- rhombohedral BiAsSe3 (R3m), freestanding sheet, 1 ML: vdW-DF-C09 ΔHf -0.19 eV/atom
- tetragonal Hf2SiAsTe2 (P-4m2): DFT (r2SCAN) (remark: doubtful: it includes the strain energy of another functional's geometry) ΔHf -0.83 eV/atom
- tetragonal ordered Ga2SiTe0.5Se0.5 (I-4): DFT (PBEsol) ΔHf -0.15 eV/atom
- orthorhombic LaNi2PN (Cmcm): MACE-MPA-0 (machine-learned potential) ΔHf -0.89 eV/atom
- monoclinic Y6SiTe3S2 (C2/m): hybrid DFT (HSE06) (remark: doubtful: it includes the strain energy of another functional's geometry) ΔHf -1.73 eV/atom
- monoclinic Li2BaCd2SiGe (C2/m): DFT (r2SCAN) (remark: doubtful: it includes the strain energy of another functional's geometry) ΔHf -0.40 eV/atom
- orthorhombic ordered Cs0.5Li0.5AgBr2 (I222): r²SCAN+D3(BJ) (remark: doubtful: it includes the strain energy of another functional's geometry) ΔHf -1.27 eV/atom
- rhombohedral ScO (R-3m): DFT (LDA) (remark: doubtful: it includes the strain energy of another functional's geometry) ΔHf -3.22 eV/atom